Computed values

| compound | space group | functional | result |
|---|---|---|---|
| SnAuNi | I4/mmm | LDA (VWN) | near-Fermi-level density of states (DOS, window half-width ≈ 0.2 eV) 0.668 states/eV per atom |
| Ru2SrGeAs | I4mm | PBEsol | near-Fermi-level density of states (DOS, window half-width ≈ 0.2 eV) 0.506 states/eV per atom; GH 62.42 GPa; Hill Young's modulus EH 154.5 GPa; elastic stiffness c11 205.8 GPa; elastic stiffness c12 80.56 GPa; elastic stiffness c13 58.18 GPa |
| C54 NbSi2 | - | PBEsol | near-Fermi-level density of states (DOS, window half-width ≈ 0.2 eV) 0.330 states/eV per atom |
| PbB2Se3S | C2 | PBEsol | polycrystalline longitudinal sound velocity 3.732 km/s; vt (polycrystal) 2.070 km/s; elastic Debye temperature θD 249.5 K |